When the (110) face of WCuKS4 (I-4) is calculated with r²SCAN, the specific surface energy is 0.2 J m⁻².
When the (10-11) face of IrTeO6 (R-3) is calculated with r²SCAN, the specific surface energy is 0.8 J m⁻².
When the (0001) surface of Sb2B9N9 (P321) is calculated with r²SCAN+rVV10, the specific surface energy is 0.1 J m⁻².
We ran r²SCAN on the (10-10) face of ReTaB4 (P-6m2) and found that its specific surface energy is 2.9 J m⁻².